Calculated properties

Y2IrSn2 [C2/m] | r2SCAN | magnetic moment per atom 0.00 μB per atom
CaRh4Ge2 [P42/mnm] | r2SCAN | magnetic moment per atom 0.00 μB per atom
Li2CaGeO4 [I-42m] | r2SCAN+rVV10 | magnetic moment per atom 0.00 μB per atom
wolframite-type MnMoO4 | r2SCAN | magnetic moment per atom 0.00 μB per atom
Tb2MgS4 [Fd-3m] | r2SCAN (remark: 4f moments left out) | magnetic moment per atom 0.00 μB per atom
Pt3ZnB [R-3m] | r2SCAN | magnetic moment per atom 0.00 μB per atom
Ra2Ta5O9 [P4/mmm] | r2SCAN | magnetic moment per atom 0.00 μB per atom
Fe9ZnGe2 [I4/mmm] | r2SCAN | magnetic moment per atom 1.91 μB per atom
L21 GdAg2In | r2SCAN | magnetic moment per atom 0.00 μB per atom
Sr2Ca2As2O [I4/mmm] | r2SCAN+rVV10 | magnetic moment per atom 0.00 μB per atom
NaZn2AlS4 [I-42m] | r2SCAN | magnetic moment per atom 0.00 μB per atom
La2ZnO4 [P42/ncm] | r2SCAN | magnetic moment per atom 0.00 μB per atom
Ti3AsN2 [P63/mmc] | r2SCAN | magnetic moment per atom 0.00 μB per atom
Sr2Cu3O5 [Immm] | r2SCAN+U | magnetic moment per atom 0.00 μB per atom
Sr2Mg3H10 [C2/m] | r2SCAN | magnetic moment per atom 0.00 μB per atom
Sr2IrO4 [I4/mmm] | r2SCAN (remark: the magnetic order is undecided) | magnetic moment per atom 0.14 μB per atom [expt.: Sr2IrO4 (I41/acd): saturation moment per atom 0.02 μB (weak ferromagnetic moment from spin canting, approximate)]